Calculated properties

the reactant complex of the gas-phase protolysis NiCl2 + HBr → NiBrCl + HCl (triplet) was studied in ωB97M-V//ωB97X-D3(BJ) (remark: not checked against measurements), where its enthalpy relative to the separated reactants at 298 K equals -38.5 kJ mol⁻¹.
Within PBE0-D3(BJ)//ωB97X-D3(BJ), the reactant complex of the gas-phase oxygen transfer MoBr4 + N2O → MoOBr4 + N2 (triplet) (remark: not checked against measurements) is found to have an enthalpy relative to the separated reactants at 298 K of -7.2 kJ mol⁻¹.
Within PBE0-D3(BJ)//ωB97X-D3(BJ), the product complex in the TaI4 + GeH3I abstraction channel of the gas-phase TaI5 + GeH3 reaction (multiplicity: doublet) (remark: not checked against measurements; strong spin-orbit coupling is left out) is found to have an enthalpy relative to the separated reactants at 298 K of -124.6 kJ mol⁻¹.
Within r2SCAN-D4//ωB97X-D3(BJ), an intermediate of the gas-phase protolysis WH2Cp2 + PH3 → WH(PH2)Cp2 + H2 (spin singlet, W-H retained and W-P formed, other reacting bonds absent) (remark: not checked against measurements) is found to have an enthalpy relative to the separated reactants at 298 K of 150.5 kJ mol⁻¹.
Within ωB97M-V//ωB97X-D3(BJ), an intermediate formed when Pt(CH2CHCH2)2 undergoes gas-phase ligand exchange with GeH4 to yield PtH(CH2CHCH2) and GeH3CH2CHCH2 (spin singlet, Pt-C retained and Pt-H formed, other reacting bonds absent) (remark: not checked against measurements) is found to have an enthalpy relative to the separated reactants at 298 K of -10.9 kJ mol⁻¹.
Within PW6B95-D3(BJ)//ωB97X-D3(BJ), the reactant complex of the gas-phase protolysis Al(CH3)2Cl + CH3CH2OH → Al(CH3CH2O)(CH3)Cl + CH4 (singlet) (remark: not checked against measurements) is found to have an enthalpy relative to the separated reactants at 298 K of -97.1 kJ mol⁻¹.
Within PW6B95-D3(BJ)//ωB97X-D3(BJ), an intermediate of the gas-phase ligand exchange Ti(CH3)Cl3 + AlI3 → Ti(CH3)Cl2I + AlClI2 (singlet, with both the old and the new bonds) (remark: not checked against measurements) is found to have an enthalpy relative to the separated reactants at 298 K of -66.2 kJ mol⁻¹.
the exit-channel complex of the gas-phase ligand exchange SnCl4 + Al(N(CH3)2)3 → Sn(N(CH3)2)Cl3 + Al(N(CH3)2)2Cl (spin multiplicity 1) was studied in ωB97M-V//ωB97X-D3(BJ) (remark: not checked against measurements), where its enthalpy relative to the separated reactants at 298 K equals -198.5 kJ mol⁻¹.
Within PW6B95-D3(BJ)//ωB97X-D3(BJ), the reactant complex of the gas-phase ligand exchange Ni(acac)2 + Al(CH3)2Cl → Ni(acac)Cl + Al(acac)(CH3)2 (triplet; acac: acetylacetonate) (remark: not checked against measurements; a ground state's spin is unsure) is found to have an enthalpy relative to the separated reactants at 298 K of -126.9 kJ mol⁻¹.